Computed values

crystal; space group; case; method; remark; result
hexagonal Ti2Mn3Al; P63/mmc; non-spin-polarized; DFT-r2SCAN; -; volume 13.0 Å³ per atom
GeWTe3; P4/nmm; -; r²SCAN+rVV10; -; "density 8.09 g/cm³; energy above competing phases 349 meV/atom; cohesive energy 3.74 eV/atom; states at Fermi level 0.63 per eV per atom"
ScGeO2(BO3); Pnnm; -; DFT-r2SCAN; -; net moment 0.00 μB per atom
monoclinic Sr2FeAuS4; C2/c; -; DFT-r2SCAN; -; theoretical band gap 1.38 eV
tetragonal Mn4RuIr2Ga; I-4m2; (114) slab; DFT-r2SCAN; -; work function 4.72 eV
orthorhombic Ba3SrCa4Re8O24; Pmm2; -; DFT-HSE06; -; "density 8.49 g/cm³; energy above competing phases 48 meV/atom"
tetragonal Ba3IrO5; P4bm; -; DFT-r2SCAN; -; "largest atomic moment 0.29 μB; magnetisation 0.07 T"
monoclinic LiAl(SeO4)2; C2/m; -; DFT-r2SCAN; -; energy of formation -1.45 eV per atom
C-type lanthanum oxide; -; (111) slab; DFT-r2SCAN; -; surface energy 0.75 J/m²
Cr2ZnN; P63/mmc; -; DFT-r2SCAN; -; "shear modulus 104 GPa; Young's modulus 249 GPa"
monoclinic Bi2IrO5; C2/m; -; r²SCAN+rVV10; -; volume 14.5 Å³ per atom
orthorhombic Zr6Ta2WTc7C8; Pmm2; -; DFT-r2SCAN; -; "density 9.79 g/cm³; energy above competing phases 41 meV/atom; cohesive energy 7.38 eV/atom; states at Fermi level 0.26 per eV per atom"
K2Sn2Se3; P213; -; rev-vdW-DF2; -; net moment 0.00 μB per atom
Li3CaTeI3; Pm; -; DFT-HSE06; -; "theoretical least direct gap 4.26 eV; theoretical band gap with spin-orbit coupling 4.02 eV"
TiWF6; P-1; -; r²SCAN+U; the magnetic order is undecided; net moment 0.00 μB per atom
rhombohedral Ag4P3; R-3; -; r²SCAN+rVV10; -; "density 6.91 g/cm³; energy above competing phases 211 meV/atom; cohesive energy 3.15 eV/atom"